Calculated properties

Within rev-vdW-DF2//r²SCAN+rVV10, tricarbonyl(trimethylenemethane)ruthenium adsorbed on a full inhibitor layer of benzoic acid (bound by PhCOOH + OH* → C7H5O2* + H2O; 3.4 per nm²) on a-SiO2 with an OH site density of 4.1 sites/nm² (surface cell area 1.45 nm²) (remark: not checked against measurements; one patch of a glass that a learned potential made; the slab has a lower form) is found to have an adsorption energy of the intact molecule, negative when bound of -0.50 eV.
Tricarbonyl(trimethylenemethane)ruthenium adsorbed on a full inhibitor layer of aniline (bound by aniline → C6H6N* + ½ H2; 3.5 per nm²), less one molecule per cell, on W(110) surface covered by half a monolayer of oxygen on triply coordinated sites in a (2×1) pattern (surface cell area 1.70 nm²) was studied in rev-vdW-DF2//r²SCAN+rVV10 (remark: not checked against measurements), where its adsorption energy of the intact molecule, negative when bound equals -0.82 eV.
HfCl4 adsorbed on a full inhibitor layer of butyl(dimethylamino)dimethylsilane (bound by SiMe2(nBu)(NMe2) + H* → SiC6H15* + C2H7N; 2.5 per nm²) on a-HfO2 with an OH site density of 6.7 sites/nm² (surface cell area 1.19 nm²) was studied in r²SCAN+rVV10 (remark: not checked against measurements; one patch of a glass that a learned potential made), where its adsorption energy of the intact molecule, negative when bound equals -0.48 eV.
Mo(CO)6 adsorbed on a full inhibitor layer of acetylacetone (enol) (bound by Hacac → C5H7O2* + ½ H2; 3.4 per nm²), less one molecule per cell, on bare (100) face of TiN (surface cell area 1.78 nm²) was studied in rev-vdW-DF2//r²SCAN+rVV10 (remark: not checked against measurements), where its adsorption energy of the intact molecule, negative when bound equals -0.25 eV.
Within rev-vdW-DF2//r²SCAN+rVV10, tricarbonyl(trimethylenemethane)ruthenium adsorbed on a full inhibitor layer of (dimethylamino)trimethylsilane (bound by SiMe3(NMe2) → SiC3H9* + C2H6N*; 1.1 per nm²), less one molecule per cell, on (0001)-oriented Ru with a (2×2) superstructure of hcp-bound O (one O per four surface Ru atoms) (surface cell area 1.76 nm²) (remark: not checked against measurements) is found to have an adsorption energy of the intact molecule, negative when bound of -2.52 eV.
Tris(acetylacetonato)rhodium adsorbed on bare Cu(111) (1.48 nm² cell) was studied in rev-vdW-DF2//r²SCAN+rVV10 (remark: this method missed its lab check on desorption; a lower, reacted state exists), where its adsorption energy of the intact molecule, negative when bound equals -0.49 eV.